Compound; Symmetry; System; Functional; Remark; Result
orthorhombic aluminium niobate; Pnc2; -; PBEsol; doubtful; orientationally averaged effective hole mass (harmonic average) 1.960 m_e
rhombohedral IrSrGe2; R-3m; (0001) in-plane biaxial strain of +2.25%; HSE06; -; atomic volume 21.6 Å3/atom
monoclinic ordered Al0.4In0.2Ga0.4As; Cm; (010) in-plane biaxial strain of -1.2%; r2SCAN; without LO-TO splitting; highest optical phonon frequency at Γ 369 cm⁻¹
AlB2; P6/mmm; -; PBEsol; -; "basal-plane ρ_e-ph at room temperature 3.800 μΩ-cm; c-axis resistivity due to electron-phonon scattering at room temperature 3.280 μΩ-cm; EPC constant λ 0.425; electron mean free path (EMFP) at room temperature 29.09 nm"
triclinic ordered Zn0.75Cd0.25AsP; P1; -; r2SCAN+rVV10; -; "orientationally averaged effective hole mass (harmonic average) 0.240 m_e; enthalpy of mixing ΔH_mix from the I212121 end members CdAsP and ZnAsP 5.035 meV atom⁻¹"
pyrite palladium diselenide; -; (001) in-plane biaxial strain of +1.5%; optB86b-vdW; -; "strain energy 2.501 meV atom⁻¹; average in-plane stress (σ_xx + σ_yy)/2 (tensile > 0) 1.470 GPa"
trigonal TiSiC2; P3m1; pressure: 6 GPa; HSE06; -; atomic volume 11.2 Å3/atom
cubic PbCa3O5; P-43m; -; PBEsol; -; formation energy from the elements -2.11 eV/atom
monoclinic ZnMg2O3; Cc; (001) in-plane biaxial strain of -1.2%; PBEsol; -; calculated bandgap energy 2.43 eV
monoclinic HgCu2SiSeTe3; Cm; -; SevenNet-l3i5 (machine-learned potential); -; atomic volume 27.4 Å3/atom
monoclinic ordered Rb0.5K0.5TlBr2; P2/m; -; r2SCAN; doubtful; orientationally averaged effective hole mass (harmonic average) 1.226 m_e
B82-Zr2Al; P63/mmc; -; LDA; -; atomic volume 19.5 Å3/atom
tetragonal Au5Cr; P4/mmm; -; r2SCAN; not the ground state; "D_calc 16.63 g/cm³; ⟨d_NN⟩ 2.849 angstrom; cell parameter a 2.944 angstrom; c lattice constant 11.94 angstrom; average nearest-neighbor distance at the 12-coordinate Au site 2.915 angstrom"
tetragonal Ga3Cu3SiSe8; P-4; -; GW (G0W0 from r2SCAN); -; calculated E_g (direct) 1.635 eV
tetragonal Pd3Sc2Mg; P4/mmm; pressure: 10 GPa; PBEsol; -; atomic volume 15.7 Å3/atom
LiMoOsGa; F-43m; on the lattice of LiMoOsAl; HSE06; -; calculated bandgap energy 0.00 eV